First-principles data

Within r²SCAN, MgPt2Ga2Ge (magnesium platinum gallium germanide) (P-4m2) is found to have a net magnetization of 0.0 Bohr magnetons per atom. Within r²SCAN+D3, sodium amide (C2/c) is found to have a ρ_calc of 1.67 g/cm^3. As measured, NaNH2 (Fddd) has a density of 1.39 g/cm³ (298 K). CaIn2N2 (calcium indium nitride) (P6_3/mmc) was studied in DD-r²SCANH with spin-orbit coupling, where its excess of the smallest direct bandgap over the fundamental bandgap at the DD-r2SCANH level equals 0.00 eV. TcRhSi2 (technetium rhodium silicide) (P2_1) was studied in PBE, where its ρ_calc equals 7.88 g/cm^3, its signed distance to the hull of all other phases (positive above) equals 25 meV/atom, its cohesive energy (E_coh) equals 6.08 eV atom⁻¹ and its electronic DOS g(EF) equals 0.25 per eV per atom.